Computed values

C5H4N2Se2 (P21/m)
functional: r²SCAN+D3(BJ)
density ρ: 2.710 g/cm^3
average nearest-neighbor distance: 1.259 Å
unit-cell parameter a: 6.808 Å
unit-cell edge length b: 5.627 Å
c-axis length: 8.201 Å
conventional-cell β: 102.7 deg

NbS₆Te₂W₃ (Imm2)
functional: r²SCAN+D3(BJ)
density ρ: 7.477 g/cm^3
average nearest-neighbor distance: 2.462 Å
unit-cell parameter a: 3.279 Å
unit-cell edge length b: 26.03 Å
c-axis length: 5.683 Å
avg. NN distance at the Nb site (6 neighbors): 2.458 Å

NdPt₂Zn₃ (P6/mmm)
functional: DFT-PBEsol
density ρ: 11.68 g/cm^3
average nearest-neighbor distance: 2.685 Å
unit-cell parameter a: 5.345 Å
c-axis length: 4.197 Å
avg. NN distance at the Nd site (18 neighbors): 3.294 Å

La2MnO4 (Fmmm)
functional: DFT-r2SCAN
density ρ: 6.702 g/cm^3
average nearest-neighbor distance: 2.144 Å
unit-cell parameter a: 5.538 Å
unit-cell edge length b: 5.540 Å
c-axis length: 12.81 Å
avg. NN distance at the Mn site (4 neighbors): 1.958 Å

C₂₆H₈I₂F₁₄N₂O₄ (P1̄)
functional: r²SCAN+D3(BJ)
density ρ: 2.356 g/cm^3
average nearest-neighbor distance: 1.296 Å
unit-cell parameter a: 5.272 Å
average distance from the I site to its first coordination shell: 2.105 Å

MoPtSi (Cmmm)
functional: DFT-r2SCAN
density ρ: 12.07 g/cm^3
average nearest-neighbor distance: 2.574 Å
unit-cell parameter a: 4.004 Å
unit-cell edge length b: 11.55 Å
c-axis length: 3.795 Å
avg. NN distance at the Si site (12 neighbors): 2.750 Å

Ni2CoTaO6 (R3)
functional: DFT-r2SCAN
density ρ: 7.372 g/cm^3
average nearest-neighbor distance: 1.944 Å
unit-cell parameter a: 5.039 Å
c-axis length: 13.93 Å
avg. NN distance at the Co site (6 neighbors): 2.049 Å

LaNbP2 (R-3m)
functional: DFT-PBEsol
density ρ: 6.103 g/cm^3
average nearest-neighbor distance: 2.644 Å
unit-cell parameter a: 3.795 Å
c-axis length: 19.22 Å
avg. NN distance at the Nb site (6 neighbors): 2.566 Å

CdV2O6 (Amm2)
functional: DFT-HSE06
density ρ: 3.321 g/cm^3
average nearest-neighbor distance: 1.770 Å
unit-cell parameter a: 5.173 Å
unit-cell edge length b: 5.888 Å
c-axis length: 10.19 Å
avg. NN distance at the Cd site (5 neighbors): 2.249 Å
measured: CdV2O6 (C2/m): density 4280 kg/m³

Al₃Bi₇In₂Tl₂ (R3m)
functional: DFT-r2SCAN
density ρ: 7.097 g/cm^3
average nearest-neighbor distance: 2.845 Å
unit-cell parameter a: 4.674 Å
c-axis length: 80.96 Å
avg. NN distance at the Bi site (4 neighbors): 2.874 Å

Ge₅S₄Se₆ (P3m1)
functional: r²SCAN+D3(BJ)
density ρ: 4.960 g/cm^3
average nearest-neighbor distance: 2.484 Å
unit-cell parameter a: 3.519 Å
c-axis length: 30.12 Å
avg. NN distance at the Ge site (6 neighbors): 2.494 Å

Ba₂Lu₂O₅ (C2/m)
functional: DFT-r2SCAN
density ρ: 7.261 g/cm^3
average nearest-neighbor distance: 2.231 Å
unit-cell parameter a: 12.27 Å
unit-cell edge length b: 4.374 Å
c-axis length: 6.432 Å
conventional-cell β: 111.0 deg

IrGa (P21/c)
functional: DFT-r2SCAN
density ρ: 15.30 g/cm^3
average nearest-neighbor distance: 2.537 Å
unit-cell parameter a: 4.822 Å
unit-cell edge length b: 4.830 Å
c-axis length: 5.533 Å
conventional-cell β: 118.1 deg

SrCu3Ge4O12 (Im-3), +1% biaxial strain in the (001) plane
functional: DFT-r2SCAN
density ρ: 6.480 g/cm^3
average nearest-neighbor distance: 1.963 Å
shortest Sr–X distance (X in the first shell): 2.592 Å
maximum first-shell Sr–neighbour separation r_max: 2.614 Å
strain perpendicular to the (001) plane: -0.616 %

Ca₃CoO (Pm3̄m)
functional: DFT-r2SCAN
density ρ: 3.001 g/cm^3
average nearest-neighbor distance: 2.578 Å
unit-cell parameter a: 4.762 Å
avg. NN distance at the Co site (12 neighbors): 3.367 Å

CoF₆Rb₂ (Fm3̄m), -3.6% [001] uniaxial strain
functional: DFT-r2SCAN
density ρ: 3.782 g/cm^3
average nearest-neighbor distance: 2.101 Å
shortest Rb–X distance (X in the first shell): 2.980 Å
maximum first-shell Rb–neighbour separation r_max: 3.045 Å
average strain perpendicular to the loading direction: 1.274 %

Cs2Ag2HfS4 (C222)
functional: DFT-HSE06
density ρ: 4.841 g/cm^3
average nearest-neighbor distance: 2.715 Å
unit-cell parameter a: 6.203 Å
unit-cell edge length b: 14.11 Å
c-axis length: 6.180 Å
avg. NN distance at the Ag site (4 neighbors): 2.613 Å

Co₃Pd₂V (C2/m)
functional: DFT-PBEsol
remark: doubtful
density ρ: 10.08 g/cm^3
average nearest-neighbor distance: 2.541 Å
unit-cell parameter a: 8.142 Å
unit-cell edge length b: 3.638 Å
c-axis length: 5.158 Å
conventional-cell β: 108.1 deg

C₆Si₃SnTa₂ (P1)
functional: DFT-r2SCAN
density ρ: 6.861 g/cm^3
average nearest-neighbor distance: 1.788 Å
unit-cell parameter a: 5.712 Å
unit-cell edge length b: 5.737 Å
c-axis length: 5.827 Å
avg. NN distance at the Ta site (3 neighbors): 2.113 Å

Ba₂STe (P4/nmm)
functional: DFT-HSE06
density ρ: 4.222 g/cm^3
average nearest-neighbor distance: 3.083 Å
unit-cell parameter a: 5.567 Å
c-axis length: 11.02 Å
avg. NN distance at the S site (5 neighbors): 2.983 Å

Al₃Pd₂ (P6₃/mmc)
functional: DFT-PBEsol
density ρ: 5.807 g/cm^3
average nearest-neighbor distance: 2.506 Å
unit-cell parameter a: 3.870 Å
c-axis length: 12.95 Å
average distance from the Al site to its first coordination shell: 2.616 Å
measured: Al3Pd2 (P-3m1): density 6.132 g/cm³ (X-ray)

S₃Se₃V₂Zn₂ (Pm)
functional: DFT-r2SCAN
density ρ: 4.561 g/cm^3
average nearest-neighbor distance: 2.322 Å
unit-cell parameter a: 6.596 Å
unit-cell edge length b: 3.582 Å
c-axis length: 8.747 Å
conventional-cell β: 94.69 deg

HfLa₂O₆Sr (R3̄)
functional: DFT-HSE06
density ρ: 6.716 g/cm^3
average nearest-neighbor distance: 2.179 Å
unit-cell parameter a: 6.115 Å
c-axis length: 14.66 Å
avg. NN distance at the Hf site (6 neighbors): 2.086 Å

AgRh₇ (Fm3̄m)
functional: DFT-r2SCAN
density ρ: 12.19 g/cm^3
average nearest-neighbor distance: 2.712 Å
unit-cell parameter a: 7.670 Å
avg. NN distance at the Rh site (12 neighbors): 2.712 Å